When the ligand transfer F* + SiCl(CH3)3 → Cl* + SiF(CH3)3, which hands Cl to a top Hf atom (originally bonded to 6 F) on HfF4(100) (1.52 nm² supercell) is calculated with rev-vdW-DF2//r²SCAN+rVV10 (remark: not checked against measurements), the energy of the lowest-energy bound state located relative to the separated reactants is -1.19 eV and the ΔE (most strongly bound state found → separated products) is 1.08 eV.

When the ligand transfer F* + BCl3 → Cl* + BFCl2, which hands Cl to a top Hf atom (originally bonded to 6 F) on amorphous HfOF2 (1.39 nm² supercell) is calculated with rev-vdW-DF2//r²SCAN+rVV10 (remark: not checked against measurements; one site of one small amorphous model), the energy of the lowest-energy bound state located relative to the separated reactants is -1.05 eV and the ΔE (most strongly bound state found → separated products) is 0.76 eV.

We ran RPBE//r²SCAN+rVV10 on the ligand transfer F* + SiCl(CH3)3 → Cl* + SiF(CH3)3, which hands Cl to a top Ga atom (originally bonded to 5 F) on GaF3(01-12) at its fivefold site (2.01 nm² cell) (remark: not checked against measurements) and found that its energy of the lowest-energy bound state located relative to the separated reactants is -0.86 eV.

When the ligand transfer F* + AlCl(CH3)2 → Cl* + AlF(CH3)2, which hands Cl to a top Zn atom (originally bonded to 4 F and 1 O; already with 1 Cl in place of as many F) on fluorinated wurtzite ZnO (10-10) surface with an F coverage of 11.9 nm⁻² (1.34 nm² supercell) is calculated with HSE06-D3(BJ)//r²SCAN+rVV10 (remark: not checked against measurements; the surface is metastable, as it has a lower form), the energy of the lowest-energy bound state located relative to the separated reactants is -2.46 eV and the ΔE (most strongly bound state found → separated products) is 1.76 eV.

We ran RPBE//r²SCAN+rVV10 on the ligand transfer F* + Ga(CH3)3 → CH3* + GaF(CH3)2, which hands CH3 to a top Hf atom (originally bonded to 5 F and 3 O) on fluorinated monoclinic HfO2(-111), with 18.3 F per nm² (1.31 nm² cell) (remark: not checked against measurements; the starting site has a lower form; the surface is metastable, as it has a lower form) and found that its energy of the lowest-energy bound state located relative to the separated reactants is -0.84 eV and its ΔE (most strongly bound state found → separated products) is 1.93 eV.

We ran ωB97M-V//r²SCAN+rVV10 on the ligand transfer F* + Ga(CH3)3 → CH3* + GaF(CH3)2, which hands CH3 to a top Al atom (originally bonded to 6 F) on α-AlF3(01-12) at the hexacoordinated surface site (1.92 nm² supercell) (remark: not checked against measurements) and found that its energy of the lowest-energy bound state located relative to the separated reactants is -2.10 eV and its ΔE (most strongly bound state found → separated products) is 2.83 eV.

We ran rev-vdW-DF2//r²SCAN+rVV10 on the ligand transfer F* + SiCl2(CH3)2 → Cl* + SiFCl(CH3)2, which hands Cl to a top Ga atom (originally bonded to 3 F and 2 O) on F-terminated β-Ga2O3(010) (11.6 F/nm²) (1.37 nm² supercell) (remark: not checked against measurements; the surface is metastable, as it has a lower form) and found that its energy of the lowest-energy bound state located relative to the separated reactants is -1.63 eV.

We ran rev-vdW-DF2//r²SCAN+rVV10 on the ligand transfer F* + AlCl(CH3)2 → Cl* + AlF(CH3)2, which hands Cl to a top La atom (originally bonded to 9 F; already with 2 Cl in place of as many F) on LaF3(0001) (1.33 nm² supercell) (remark: not checked against measurements) and found that its energy of the lowest-energy bound state located relative to the separated reactants is -2.12 eV and its ΔE (most strongly bound state found → separated products) is 1.81 eV.